[r2SCAN meta-GGA] amorphous In-Zn oxide (In:Zn = 5:1), In atom (bonded to 5 O; to 6 O without the defect; 2.36 Å from the defect) at an O vacancy holding two H (charge 0; as two H on metals; the missing O was bonded to 3 In; nearest metals In at 1.8 Å, In at 2.3 Å, In at 2.4 Å, In at 3.1 Å and In at 3.3 Å) (remark: such values missed their lab check, which had only other elements; a learned potential made the glass): ¹¹⁵In nuclear quadrupole coupling constant (C_Q) = 95 MHz, EFG asymmetry parameter η = 0.89